DD-r2SCANH predicts that Mo substituting for Ge (site 5 of 6) in GeS2 (Pc) (1 in 12) has a theoretical energy separation between the highest filled and lowest empty states of 2.187 eV.
GGA-PBEsol predicts that Si4GeSn3 (Amm2) has a theoretical energy separation between the highest filled and lowest empty states of 0.000 eV.
GGA-PBEsol predicts that Mn on the Cr site (Mn_{Cr}) in monoclinic CrHfCN (Cm) (1 in 8) has a theoretical energy separation between the highest filled and lowest empty states of 0.000 eV.
DD-PBE0+SOC predicts that a neutral vacant S site (Va_{S}) in trigonal Lu2O2S (P-3m1) (30-atom cell) has a theoretical energy separation between the highest filled and lowest empty states of 1.901 eV.
vdW-DF-C09 predicts that Ir substituting for Ge in half-Heusler TiPtGe (F-43m) (1 in 8) (remark: doubtful: the moment doesn't fit the electron count, so bands are partly filled on this k-mesh) has a theoretical energy separation between the highest filled and lowest empty states of 0.000 eV.
LDA predicts that Si on the Sb site (Si_{Sb}) (site 3 of 4) in tetragonal In5Ga2Sb7 (I-4m2) (1 in 14) has a theoretical energy separation between the highest filled and lowest empty states of 0.000 eV.
r²SCAN predicts that S on the Sb site (S_{Sb}) (site 2 of 2) in trigonal Ga2PSb (P3m1) (1 in 8) has a theoretical energy separation between the highest filled and lowest empty states of 0.000 eV.
vdW-DF2 gives a neutral Ge-on-Sn antisite (site 5 of 6) in Sn3GeSi (Cm) (30-atom cell) a theoretical energy separation between the highest filled and lowest empty states of 0.000 eV.
RS-DDH gives Ca on the La site (Ca_{La}) in orthorhombic LaGaO3 (Pnma) (1 in 8) a theoretical energy separation between the highest filled and lowest empty states of 0.000 eV, a total magnetic moment per cell of 1 μB and a maximum atom-resolved spin moment of 0.070 μB.
HSE12 predicts that O on the Cl site (O_{Cl}) (6-fold site) in monoclinic Tl5Cl3Br2 (C2/m) (16.7% O) has a theoretical energy separation between the highest filled and lowest empty states of 1.656 eV, a total magnetic moment per cell of 1 μB and a maximum atom-resolved spin moment of 0.592 μB.
GGA-PBEsol gives Si on the In site (Si_{In}) (next to 2 P and 2 Sb) in tetragonal In4PAsSb2 (P-4m2) (1 in 16) a theoretical energy separation between the highest filled and lowest empty states of 0.000 eV.
OFR2 predicts that a neutral vacant Al site (Va_{Al}) (next to 2 As and 2 Sb) in orthorhombic InAl3As3Sb (Amm2) (32-atom cell) has a theoretical energy separation between the highest filled and lowest empty states of 0.000 eV.
r²SCAN gives Bi on the Ni site (Bi_{Ni}) in orthorhombic H2NiC2N4 (Pnnm) (1 in 4) a theoretical energy separation between the highest filled and lowest empty states of 0.000 eV.
GGA-PBEsol gives Ge on the Ga site (Ge_{Ga}) in orthorhombic GaAl2BAs4 (Pmm2) (1 in 4) a theoretical energy separation between the highest filled and lowest empty states of 0.000 eV.
revTPSS gives a neutral vacant Ac site (Va_{Ac}) in trigonal NaAcFeH6 (P3m1) (54-atom cell) a theoretical energy separation between the highest filled and lowest empty states of 0.293 eV.
HLE16 gives a neutral Ag vacancy in Rb2AgCoCl6 (Fm-3m) (40-atom cell) (remark: doubtful: the moment doesn't fit the electron count, so bands are partly filled on this k-mesh) a theoretical energy separation between the highest filled and lowest empty states of 0.000 eV.
r2SCAN+SOC gives monoclinic In2Ga5Sb7 (Cm) a theoretical energy separation between the highest filled and lowest empty states of 0.016 eV.
HSE12 gives Pd on the Li site (Pd_{Li}) in tetragonal RbLiCdS2 (I-4m2) (1 in 5) a theoretical energy separation between the highest filled and lowest empty states of 1.681 eV, a total magnetic moment per cell of 1 μB and a maximum atom-resolved spin moment of 0.613 μB.
r2SCAN0 predicts that Bi on the Fe site (Bi_{Fe}) in orthorhombic Li2FeBr4 (Cmmm) (1 in 4) has a theoretical energy separation between the highest filled and lowest empty states of 1.311 eV, a total magnetic moment per cell of 11 μB and a maximum atom-resolved spin moment of 3.646 μB.
GGA-PBEsol predicts that Bi on the Zn site (Bi_{Zn}) in orthorhombic LaInZnTe3 (Cmcm) (1 in 6) has a theoretical energy separation between the highest filled and lowest empty states of 0.000 eV.
r²SCAN gives monoclinic LaScNiS3 (P21/m) a theoretical energy separation between the highest filled and lowest empty states of 0.000 eV.
LDA predicts that a neutral Hg vacancy in HgZn3S3Te (Cm) (32-atom cell) has a theoretical energy separation between the highest filled and lowest empty states of 0.000 eV.
HSE gives Ge substituting for Sb (site 1 of 4) in In2Ga5P3Sb4 (R3m) (8.33% Ge) a theoretical energy separation between the highest filled and lowest empty states of 0.000 eV.
rev-vdW-DF2 gives Pt substituting for Te in InSiTe3 (P-31m) (1 in 18) a theoretical energy separation between the highest filled and lowest empty states of 0.000 eV.
HSE06+D3(BJ) predicts that triclinic Hf3ZrSe5Te3 (P1) has a theoretical energy separation between the highest filled and lowest empty states of 0.000 eV.
optB88-vdW gives La6SiGe2Se3 (P-1) a theoretical energy separation between the highest filled and lowest empty states of 0.000 eV.
GGA-PBEsol gives a neutral Sb vacancy (site 5 of 7) in InGa3Al3Sb7 (P1) (28-atom cell) a theoretical energy separation between the highest filled and lowest empty states of 0.000 eV.
r2SCAN+rVV10 predicts that Pb on the In site (Pb_{In}) (next to 3 As and 1 P) in monoclinic In4Ga2PAs5 (C2) (1 in 12) has a theoretical energy separation between the highest filled and lowest empty states of 0.000 eV.
HSE gives a neutral P-on-Co antisite in LiCoPO4 (C2/c) (42-atom cell) a theoretical energy separation between the highest filled and lowest empty states of 0.480 eV, a total magnetic moment per cell of 14 μB and a maximum atom-resolved spin moment of 2.699 μB.
r2SCAN+D3(BJ)-ATM gives Sb on the N site (Sb_{N}) (site 5 of 5) in rhombohedral In4GaN5 (R3m) (1 in 15) a theoretical energy separation between the highest filled and lowest empty states of 0.000 eV.
HSE gives Na on the K site (Na_{K}) in rhombohedral KInH (R-3m) (1 in 8) a theoretical energy separation between the highest filled and lowest empty states of 0.000 eV.
LDA predicts that C on the N site (C_{N}) (site 2 of 2) in tetragonal B5N4P (I-4m2) (25% C) has a theoretical energy separation between the highest filled and lowest empty states of 0.000 eV.